Computed values

At the vdW-DF-cx level, Al6CoRh3Ru2 (I4/mmm) (remark: doubtful) shows a density of states within about 0.4 eV of the Fermi level of 0.297 states/eV per atom.